With rev-vdW-DF2, we obtain for the band of the in-plane vibration of H bonded to three Mo (mixed with the up-and-down vibration of H bonded to three Mo; 2 modes per cell) at the reacting site after the step OH* → O* + H* (earlier: OH is adsorbed alone) on bare (110)-oriented Mo (in-plane cell area of 1.1 nm²) (remark: such values missed their lab check in r2SCAN+rVV10; the product may have lower forms) a harmonic band position averaged over modes with intensities as weights of 788 1/cm. Calculations on a nearest-neighbor B$_{\mathrm{Ga}}$–As$_{\mathrm{N}}$ pair in wurtzite GaN (charge +4, C1 symmetry, local vibrational mode: the 3rd highest of 5 found about its light atoms, mostly of atoms other than the defect's B) with HSE06 at r2SCAN's lattice (remark: further local modes may be missing; may lie within the host's longitudinal optical band) yield a harmonic frequency of 761 1/cm. Calculations on interstitial Li in β-Ga2O3 (C2/m) (charge +1, Cs symmetry, local vibrational mode: the only one, mainly a stretch of O-Li) with r2SCAN (remark: its lab check passed, but had no case like this) yield a harmonic frequency of 870 1/cm, a harmonic frequency with ⁶Li replacing ⁷Li at the defect's Li site of 926 1/cm and a ¹⁸O-labelled mode wavenumber in the harmonic approximation (label replacing one ¹⁶O at 1.74 Å from the Li of the defect) of 863 1/cm. With PBEsol, we obtain for the band of the scissor of CH2 bonded to C and Ru (one mode per cell) at the reacting site after the step Pt(MeCp)Me3 → C9H15Pt* + H* (Pt(MeCp)Me3 dissociates at a C-H bond of the ring's methyl) on O/Ru(0001) at θ = 1/4 ML, hcp hollow sites, (2×2) (in-plane cell area of 1.0 nm²) (remark: such values missed their lab check in r2SCAN+rVV10; the product may have lower forms) a harmonic vibrational frequency of 1306 1/cm. With PBEsol, we obtain for the band of the Si-Ge stretch of GeH3 bonded to Si (mixed with the motion of the slab's own bonds; 2 modes per cell) at the reacting site after the step Ge2H6(g) → GeH3* + GeH3* (at the two atoms of one dimer (bare Si and bare Si)) on (2×1)-reconstructed Si$_{0.5}$Ge$_{0.5}$(001) surface terminated with hydrogen except at the reaction site (in-plane cell area of 2.5 nm²) (remark: the product may have lower forms) a harmonic band position averaged over modes with intensities as weights of 402 1/cm. With r2SCAN+rVV10, we obtain for the band of the Si-O stretch of OH bonded to Si (the higher in wavenumber of 2 such; 2 modes per cell) at the reacting site before the step O-H* + O-Hf(C5H5)(NMe2)2* → (O)2Hf(C5H5)(NMe2)* + HNMe2 (earlier: HfCp(NMe2)3 binds at O-H and loses NMe2 as HNMe2) on OH-terminated amorphous SiO$_{2}$ (4.1 OH nm⁻²) (in-plane cell area of 1.5 nm²) (remark: such values missed their lab check in r2SCAN+rVV10; one small patch, and a learned potential made the glass) a harmonic band position averaged over modes with intensities as weights of 1002 1/cm and a harmonic wavenumber after deuteration (H → D) of 1007 1/cm. With r2SCAN+rVV10, we obtain for the band of the antisymmetric C-H stretch of CH3 bonded to Si (6 modes per cell) at the reacting site after the step N-H* + SiMe3(NMe2) → N-SiMe3* + HNMe2 on β-Si$_{3}$N$_{4}$(10-10) with surface densities of 4.5 nm⁻² for NH$_{2}$ and 4.5 nm⁻² for NH (in-plane cell area of 1.3 nm²) (remark: such values missed their lab check in r2SCAN+rVV10; the product may have lower forms) a harmonic band position averaged over modes with intensities as weights of 3095 1/cm, a Morse-corrected vibrational frequency of 2967 1/cm and a harmonic wavenumber after deuteration (H → D) of 2289 1/cm. With r2SCAN+rVV10, we obtain for the band of the O-H stretch of hydrogen-bonded OH bonded to two Hf (one mode per cell) at the reacting site before the step O-H* + HfCl4 → O-HfCl3* + HCl on OH-terminated amorphous HfO$_{2}$ (6.7 OH nm⁻²) (in-plane cell area of 1.2 nm²) (remark: such values missed their lab check in r2SCAN+rVV10; one small patch, and a learned potential made the glass) a harmonic vibrational frequency of 3528 1/cm and a harmonic wavenumber after deuteration (H → D) of 2570 1/cm. Calculations on the band of the Si-O stretch of O bonded to Ga and Si (mixed with the Ga-O stretch of O bonded to Ga and Si; one mode per cell) at the reacting site before the step O-H* + O-SiH3* → (O)2SiH2* + H2 (earlier: SiH3(NiPr2) binds at O-H and loses NiPr2 as HNiPr2) on OH-terminated amorphous InGaZnO$_{4}$ (6.9 OH nm⁻²) (in-plane cell area of 1.2 nm²) with rev-vdW-DF2 (remark: such values missed their lab check in r2SCAN+rVV10; one small patch, and a learned potential made the glass) yield a harmonic vibrational frequency of 968 1/cm. Calculations on a nearest-neighbor Ga$_{\mathrm{Al}}$–C$_{\mathrm{O}}$ pair in alpha-Al$_{2}$O$_{3}$ (R-3c, rhombohedral) (charge 0, C1 symmetry, local vibrational mode: the only one) with PBEsol at r2SCAN's lattice (remark: its lab check passed, but had no case like this; may lie within the host's longitudinal optical band) yield a harmonic frequency of 897 1/cm. Calculations on the band of the Si-H stretch of SiH bonded to three Si (mixed with the As-H stretch of AsH2 bonded to Ge; 2 modes per cell) at the reacting site after the step AsH3(g) → AsH2* + H* (at two bonded surface atoms (bare Ge and bare Ge)) on (110)-oriented silicon with hydrogen surface termination outside the reaction site (in-plane cell area of 1.3 nm²) with rev-vdW-DF2 (remark: the product may have lower forms) yield a harmonic band position averaged over modes with intensities as weights of 2093 1/cm. Calculations on the band of the skeletal bend at CH bonded to two C, Ir and Pt (mixed with the skeletal bend at CH bonded to two C and Pt; the lower in wavenumber of 2 such; one mode per cell) at the reacting site after the step Pt(MeCp)Me3 → C9H15Pt* + H* (Pt(MeCp)Me3 dissociates at a C-H bond of the ring's methyl) on bare (111)-oriented Ir (in-plane cell area of 1.0 nm²) with r2SCAN+rVV10 (remark: such values missed their lab check in r2SCAN+rVV10; the product may have lower forms) yield a harmonic vibrational frequency of 484 1/cm and a harmonic wavenumber after deuteration (H → D) of 462 1/cm. Calculations on the band of the bend of SiH bonded to two Ge and Si (mixed with the bend of SiH bonded to three Ge; the higher in wavenumber of 2 such; one mode per cell) at the reacting site before the step H* + H* → H2(g) (at neighbouring atoms of two dimers in one row (Si-H and Si-H)) on otherwise clean Si0.25Ge0.75(001)-2×1 (in-plane cell area of 2.5 nm²) with PBEsol yield a harmonic vibrational frequency of 577 1/cm. Calculations on a nearest-neighbor H$_{\mathrm{i}}$–C$_{\mathrm{As}}$ pair in CuAu-I ordered In$_{0.5}$Ga$_{0.5}$As (In and Ga in alternate (001) planes (the real alloy is mostly random), charge 0, Cs symmetry, local vibrational mode: the 3rd highest of 6, a bend or wag of H across its bond to C) with r2SCAN (remark: the structure may be metastable in r2SCAN) yield a harmonic frequency of 740 1/cm, an ω$_{harm}$ (64-site cell, 1 k-point) of 754 1/cm and a harmonic LVM frequency (defect carbon as ¹³C instead of ¹²C) of 736 1/cm. Calculations on a nearest-neighbor N$_{\mathrm{O}}$–Al$_{\mathrm{La}}$ pair in A-type La$_{2}$O$_{3}$ (charge +2, at a 4-fold site of O, C1 symmetry, local vibrational mode: the 3rd highest of 5, mainly a stretch of O-Al) with r2SCAN (remark: its lab check passed, but had no case like this) yield a harmonic frequency of 693 1/cm and a ¹⁸O-labelled mode wavenumber in the harmonic approximation (label replacing one ¹⁶O at 1.79 Å from the Al of the defect) of 675 1/cm. Calculations on the band of the bend of OH bonded to three Mg (mixed with the bend of OH bonded to Hf and three Mg; the 3rd highest in wavenumber of 4 such; 3 modes per cell) at the reacting site after the step O-H* + Hf(NMe2)4 → O-Hf(NMe2)3* + HNMe2 on MgO(111) hydroxylated to 13.1 bridging OH per nm² (in-plane cell area of 0.9 nm²) with rev-vdW-DF2 (remark: such values missed their lab check in r2SCAN+rVV10; the product may have lower forms) yield a harmonic band position averaged over modes with intensities as weights of 775 1/cm. Calculations on a nearest-neighbor H$_{\mathrm{i}}$–Mg$_{\mathrm{C}}$ pair in C (Fd-3m, cubic) (charge -1, Cs symmetry, local vibrational mode: the 2nd highest of 4, mostly of atoms other than the defect's H and Mg) with r2SCAN (remark: may depend on the cell's size and k-points) yield a harmonic frequency of 1397 1/cm. With r2SCAN, we obtain for a nearest-neighbor Nb$_{\mathrm{W}}$–N$_{\mathrm{Se}}$ pair in 2H-WSe$_{2}$ (P6$_{3}$/mmc, hexagonal) (2H polytype, at the measured lattice, charge -1, Cs symmetry, local vibrational mode: the 2nd highest of 3) a harmonic frequency of 564 1/cm and a harmonic LVM frequency (defect nitrogen as ¹⁵N instead of ¹⁴N) of 546 1/cm. With r2SCAN, we obtain for a nearest-neighbor O$_{\mathrm{i}}$–O$_{\mathrm{i}}$ pair in c-In$_{2}$O$_{3}$ (charge -2, C1 symmetry, local vibrational mode: the 5th highest of 5) (remark: its lab check passed, but had no case like this; may lie within the host's longitudinal optical band) a harmonic frequency of 641 1/cm and a harmonic vibrational wavenumber after ¹⁶O → ¹⁸O substitution of both defect O atoms of 637 1/cm. With RPBE at r2SCAN's lattice, we obtain for a nearest-neighbor N$_{\mathrm{Se}}$–Cl$_{\mathrm{Se}}$ pair in zinc-blende ZnSe (charge 0, Cs symmetry, local vibrational mode: the 2nd highest of 4) an ω$_{harm}$ (64-site cell, 1 k-point) of 540 1/cm. Calculations on the band of the Mo-O stretch of O bonded to Cu and Mo (one mode per cell) at the reacting site after the step MoO2Cl2 → MoO2Cl* + Cl* on bare (100)-oriented Cu (in-plane cell area of 1.0 nm²) with r2SCAN+rVV10 (remark: such values missed their lab check in r2SCAN+rVV10; the product may have lower forms) yield a harmonic vibrational frequency of 853 1/cm. Calculations on a nearest-neighbor H$_{\mathrm{i}}$–V$_{\mathrm{O}}$ pair in ZrSiO$_{4}$ (I4$_{1}$/amd, tetragonal) (charge -2, C1 symmetry, local vibrational mode: the only one, mainly a stretch of Zr-H) with PBEsol at r2SCAN's lattice yield an ω$_{harm}$ (96-site cell, 1 k-point) of 1601 1/cm. Calculations on a nearest-neighbor Si$_{\mathrm{Hf}}$–Sc$_{\mathrm{Hf}}$ pair in ordered Hf$_{0.5}$Zr$_{0.5}$O$_{2}$ (Pc, monoclinic) (polar orthorhombic phase, Hf and Zr in alternate (001) planes, charge -1, C1 symmetry, local vibrational mode: the 3rd highest of 3) with r2SCAN (remark: its lab check passed, but had no case like this; the structure may be metastable in r2SCAN; may lie within the host's longitudinal optical band) yield a harmonic frequency of 819 1/cm and a harmonic wavenumber for ²⁸Si → ³⁰Si isotopic substitution at the Si atom of the defect of 809 1/cm.